Computed values

[HSE06 on r2SCAN geometries] amorphous indium-gallium oxide (2:1 In:Ga), In atom (bonded to 6 O at 2.11 to 2.38 Å), pristine, quenched model 7 (remark: such values missed their lab check, which had only other elements; a learned potential made the glass): ¹¹⁵In quadrupole coupling C_Q (eQV_zz/h) = 290 MHz
[r2SCAN] amorphous indium-gallium oxide (3:1 In:Ga), In atom (bonded to 6 O; 3.81 Å from the defect) at an O vacancy holding one H (charge -1; as H on metal; the missing O was bonded to 3 In and 1 Ga; nearest metals Ga at 1.7 Å, In at 1.9 Å, In at 2.4 Å, In at 2.5 Å and In at 3.6 Å) (remark: such values missed their lab check, which had only other elements; a learned potential made the glass; it may ionize in a larger cell; metals trap two of the electrons, and in HSE06 such forms are almost never as stable as charge +1): ¹¹⁵In quadrupole coupling C_Q (eQV_zz/h) = -306 MHz, η (EFG) = 0.04
[HSE06 on r2SCAN geometries] amorphous In-Ga-Zn oxide (In:Ga:Zn = 4:1:1), In atom (bonded to 6 O; 2.98 Å from the defect) at interstitial H (charge +1; as a hydroxyl; nearest metals In at 2.5 Å, In at 2.5 Å, In at 2.8 Å, In at 3.0 Å and In at 3.3 Å) (remark: such values missed their lab check, which had only other elements; a learned potential made the glass): ¹¹⁵In quadrupole coupling C_Q (eQV_zz/h) = 133 MHz
[r2SCAN] a-In2O3, In atom (bonded to 6 O; to 5 O without the defect; 3.44 Å from the defect) at an O vacancy holding two H (charge +2; as one H on metal and a hydroxyl; the missing O was bonded to 3 In; nearest metals In at 2.2 Å, In at 2.3 Å, In at 2.4 Å, In at 3.2 Å and In at 3.2 Å) (remark: such values missed their lab check, which had only other elements; a learned potential made the glass): ¹¹⁵In quadrupole coupling C_Q (eQV_zz/h) = -324 MHz, η (EFG) = 0.44
[HSE06 on r2SCAN geometries] amorphous InGaZnO_x (In/Ga/Zn molar ratio 3/2/1), In atom (bonded to 5 O at 2.07 to 2.19 Å) (the higher in coupling of 2 such), pristine, quenched model 6 (remark: such values missed their lab check, which had only other elements; a learned potential made the glass): ¹¹⁵In quadrupole coupling C_Q (eQV_zz/h) = 171 MHz
[r2SCAN] amorphous InGaZnO_x (In/Ga/Zn molar ratio 3/1/1), In atom (bonded to 5 O; 3.31 Å from the defect) at interstitial H (charge +1; as a hydroxyl; nearest metals In at 2.3 Å, In at 2.6 Å, In at 2.7 Å, In at 2.9 Å and In at 3.3 Å) (remark: such values missed their lab check, which had only other elements; a learned potential made the glass; includes a lasting rearrangement of the glass): ¹¹⁵In quadrupole coupling C_Q (eQV_zz/h) = 329 MHz, η (EFG) = 0.24
[HSE06 on r2SCAN geometries] amorphous In-Ga-Zn oxide (In:Ga:Zn = 4:2:3), In atom (with a share of the trapped electrons; neighbours O at 2.09, 2.10 and 2.15 Å; nearest metal In at 2.88 Å; 1.86 Å from the defect) at an O vacancy with one H 2.8 Å away (charge -1; as H on metal; the missing O was bonded to 3 In; the metals nearest to the vacant site are In at 1.9 Å, In at 2.0 Å, In at 2.5 Å, In at 3.1 Å and In at 3.2 Å) (remark: such values missed their lab check, which had only other elements; a learned potential made the glass; metals trap two of the electrons, and in HSE06 such forms are almost never as stable as charge +1): ¹¹⁵In quadrupole coupling C_Q (eQV_zz/h) = -201 MHz, η (EFG) = 0.65
[HSE06 on r2SCAN geometries] amorphous In-Ga-Zn oxide (In:Ga:Zn = 2:3:1), In atom (bonded to 4 O; 3.41 Å from the defect) at an O vacancy with one H 2.5 Å away (charge -1; as H on metal; the missing O was bonded to 2 In, 1 Ga and 1 Zn; the metals nearest to the vacant site are In at 1.6 Å, Ga at 1.7 Å, Zn at 2.3 Å, In at 2.6 Å and In at 3.5 Å) (remark: such values missed their lab check, which had only other elements; a learned potential made the glass; metals trap two of the electrons, and in HSE06 such forms are almost never as stable as charge +1; the sign means little, as η is near 1): ¹¹⁵In quadrupole coupling C_Q (eQV_zz/h) = 211 MHz
[r2SCAN] amorphous indium-zinc oxide (1:2 In:Zn), In atom (bonded to 5 O; to 4 O without the defect; 2.99 Å from the defect) at an O vacancy with one H 3.9 Å away (charge -1; as H on metal; the missing O was bonded to 1 In and 3 Zn; the metals nearest to the vacant site are In at 1.7 Å, Zn at 1.8 Å, In at 2.4 Å, In at 2.5 Å and Zn at 3.2 Å) (remark: such values missed their lab check, which had only other elements; a learned potential made the glass; it may ionize in a larger cell; metals trap two of the electrons, and in HSE06 such forms are almost never as stable as charge +1; includes a lasting rearrangement of the glass; the sign means little, as η is near 1): ¹¹⁵In quadrupole coupling C_Q (eQV_zz/h) = 259 MHz, η (EFG) = 1
[HSE06 on r2SCAN geometries] amorphous indium-gallium oxide (1:2 In:Ga), In atom (bonded to 6 O; to 5 O without the defect; 3.20 Å from the defect) at an O vacancy (charge +2; the missing O was bonded to 2 In and 1 Ga; nearest metals Ga at 2.0 Å, In at 2.1 Å, In at 2.5 Å, In at 3.0 Å and In at 3.2 Å) (remark: such values missed their lab check, which had only other elements; a learned potential made the glass): ¹¹⁵In quadrupole coupling C_Q (eQV_zz/h) = 188 MHz
[r2SCAN] amorphous InGaZnO_x (In/Ga/Zn molar ratio 10/1/1), In atom (bonded to 6 O at 2.10 to 2.36 Å), pristine, quenched model 6 (remark: such values missed their lab check, which had only other elements; a learned potential made the glass): ¹¹⁵In quadrupole coupling C_Q (eQV_zz/h) = 170 MHz, η (EFG) = 0.56
[HSE06 on r2SCAN geometries] amorphous indium-zinc oxide (2:1 In:Zn), In atom (bonded to 5 O; 3.69 Å from the defect) at an O vacancy with one H 3.7 Å away (charge -1; as H on metal; the missing O was bonded to 1 In and 2 Zn; the metals nearest to the vacant site are Zn at 1.7 Å, In at 1.8 Å, Zn at 1.8 Å, Zn at 3.0 Å and In at 3.4 Å) (remark: such values missed their lab check, which had only other elements; a learned potential made the glass; it may ionize in a larger cell; metals trap two of the electrons, and in HSE06 such forms are almost never as stable as charge +1): ¹¹⁵In quadrupole coupling C_Q (eQV_zz/h) = -178 MHz
[LAK on r2SCAN geometries] amorphous InGaZnO_x (In/Ga/Zn molar ratio 5/1/6), In atom (bonded to 6 O; 3.78 Å from the defect) at an O vacancy holding one H (charge -1; as H on metal; the missing O was bonded to 1 In, 1 Ga and 2 Zn; nearest metals Ga at 1.5 Å, Zn at 1.9 Å, In at 2.0 Å, Zn at 2.7 Å and Zn at 2.8 Å) (remark: such values missed their lab check, which had only other elements; a learned potential made the glass; it may ionize in a larger cell; metals trap two of the electrons, and in HSE06 such forms are almost never as stable as charge +1): ¹¹⁵In quadrupole coupling C_Q (eQV_zz/h) = 180 MHz
[HSE06 on r2SCAN geometries] amorphous indium-gallium oxide (1:1 In:Ga), In atom (neighbours O at 2.06, 2.10, 2.15, 2.17 and 2.29 Å; nearest metal Ga at 2.96 Å; 3.76 Å from the defect) at an O vacancy (charge +2; the missing O was bonded to 3 Ga; nearest metals Ga at 2.0 Å, Ga at 2.2 Å, Ga at 2.3 Å, Ga at 3.2 Å and In at 3.5 Å) (remark: such values missed their lab check, which had only other elements; a learned potential made the glass): ¹¹⁵In quadrupole coupling C_Q (eQV_zz/h) = 192 MHz, η (EFG) = 0.89
[HSE06 on r2SCAN geometries] amorphous InGaZnO_x (In/Ga/Zn molar ratio 3/1/2), In atom (bonded to 6 O; 3.85 Å from the defect) at an O vacancy holding one H (charge -1; as H on metal; the missing O was bonded to 1 In and 2 Zn; nearest metals Zn at 1.8 Å, Zn at 2.0 Å, In at 2.1 Å, In at 3.3 Å and Ga at 3.4 Å) (remark: such values missed their lab check, which had only other elements; a learned potential made the glass; it may ionize in a larger cell; metals trap two of the electrons, and in HSE06 such forms are almost never as stable as charge +1): ¹¹⁵In quadrupole coupling C_Q (eQV_zz/h) = -203 MHz
[r2SCAN] amorphous In-Zn oxide (In:Zn = 5:1), In atom (bonded to 6 O; 2.95 Å from the defect) at interstitial H (charge -1; as a hydroxyl; nearest metals In at 2.6 Å, In at 2.6 Å, In at 2.7 Å, Zn at 2.9 Å and In at 2.9 Å) (remark: such values missed their lab check, which had only other elements; a learned potential made the glass; it may ionize in a larger cell; metals trap two of the electrons, and in HSE06 such forms are almost never as stable as charge +1; includes a lasting rearrangement of the glass): ¹¹⁵In quadrupole coupling C_Q (eQV_zz/h) = -116 MHz, η (EFG) = 0.72
[r2SCAN] amorphous In-Ga oxide (In:Ga = 1:5), In atom (bonded to 5 O; 3.29 Å from the defect) at interstitial H (charge -1; as H on metal; nearest metals Ga at 1.7 Å, Ga at 1.8 Å, Ga at 2.7 Å, Ga at 3.2 Å and Ga at 3.2 Å) (remark: such values missed their lab check, which had only other elements; a learned potential made the glass; usually not the lowest form at this charge): ¹¹⁵In quadrupole coupling C_Q (eQV_zz/h) = -174 MHz, η (EFG) = 0.67
[r2SCAN] amorphous indium-zinc oxide (1:1 In:Zn), In atom (with a share of the trapped electrons; neighbours O at 2.13, 2.14, 2.15 and 2.45 Å; nearest metal Zn at 2.76 Å; 1.9 Å from the defect) at an O vacancy (charge 0; the missing O was bonded to 1 In and 2 Zn; nearest metals Zn at 1.4 Å, Zn at 1.7 Å, In at 1.9 Å, Zn at 3.4 Å and Zn at 3.5 Å) (remark: such values missed their lab check, which had only other elements; a learned potential made the glass): ¹¹⁵In quadrupole coupling C_Q (eQV_zz/h) = 87 MHz, η (EFG) = 0.67
[r2SCAN] amorphous InGaZnO_x (In/Ga/Zn molar ratio 2/1/1), In atom (bonded to 6 O; 3.78 Å from the defect) at an O vacancy with one H 2.9 Å away (charge -1; as H on metal; the missing O was bonded to 2 In, 1 Ga and 1 Zn; the metals nearest to the vacant site are Ga at 1.6 Å, In at 1.9 Å, Zn at 2.3 Å, In at 2.3 Å and Zn at 3.0 Å) (remark: such values missed their lab check, which had only other elements; a learned potential made the glass; it may ionize in a larger cell; metals trap two of the electrons, and in HSE06 such forms are almost never as stable as charge +1): ¹¹⁵In quadrupole coupling C_Q (eQV_zz/h) = -221 MHz, η (EFG) = 0.16
[r2SCAN] amorphous In-Ga-Zn oxide (In:Ga:Zn = 5:1:3), In atom (with a share of the trapped electrons; neighbours O at 2.15, 2.17, 2.26 and 2.60 Å; nearest metal Zn at 2.61 Å; 3.01 Å from the defect) at interstitial H (charge -1; as a hydroxyl; nearest metals Zn at 2.4 Å, Zn at 2.5 Å, In at 2.7 Å, In at 3.0 Å and Zn at 3.1 Å) (remark: such values missed their lab check, which had only other elements; a learned potential made the glass; it may ionize in a larger cell; metals trap two of the electrons, and in HSE06 such forms are almost never as stable as charge +1): ¹¹⁵In quadrupole coupling C_Q (eQV_zz/h) = -280 MHz, η (EFG) = 0.41
[LAK on r2SCAN geometries] amorphous InGaZnO4 quenched at 270 K/ps, In atom (bonded to 6 O; 2.21 Å from the defect) at an O vacancy with one H 4.0 Å away (charge +1; as H on metal; the missing O was bonded to 1 In and 2 Zn; the metals nearest to the vacant site are Zn at 1.8 Å, In at 2.2 Å, Zn at 2.3 Å, In at 2.8 Å and Ga at 3.1 Å) (remark: such values missed their lab check, which had only other elements; a learned potential made the glass; includes a lasting rearrangement of the glass; the sign means little, as η is near 1): ¹¹⁵In quadrupole coupling C_Q (eQV_zz/h) = -208 MHz